First-principles data

- single Mo adatom on the Ru_0.75Bi_0.25 top layer of Ru(0001): r2SCAN+rVV10 (remark: not checked against measurements; the adatom is metastable, as it's lower once it enters or rearranges the surface; the program warned about an electronic state; the slab's magnetism may be an artefact; the clean slab's structure differs between functionals; the added element's arrangement is assumed) E_exch, barrier for swapping with a top-layer atom 0.853 eV
- aluminum nitride (P6_3mc, #186), ordered alloy with yttrium at a site fraction x = 1/6 on the aluminum sublattice, wurtzite-type, uncharged Al5YN6 cell in space group P31m, [0001] tensile loading with all other stresses relaxed to zero: DFT-r2SCAN σ_true (tension, ε = 14.3%) 32.9 GPa, σ_true (tension, ε = 15%) 32.7 GPa, σ_true (tension, ε = 15.6%) 32.3 GPa, σ_true (tension, ε = 16.2%) 29.9 GPa
- gaseous HfCl3(NCO), name: trichloro(isocyanato)hafnium: r2SCAN-D4//ωB97X-D3(BJ) (remark: not checked against measurements) ionization energy without geometry relaxation 10.79 eV, first adiabatic ionization energy 10.81 eV, vertical first electron affinity 0.57 eV, EA_ad 1.14 eV, first VDE of the corresponding monoanion 2.40 eV
- the gas-phase dissociative electron attachment e⁻ + IrO2(OH)2 → IrO(OH)2⁻ + O: CCSD(T)//ωB97X-D3(BJ) (remark: not checked against measurements; some of this molecule's thresholds have a large triples correction; a ground state's spin is unsure) 0 K thermochemical threshold energy 1.30 eV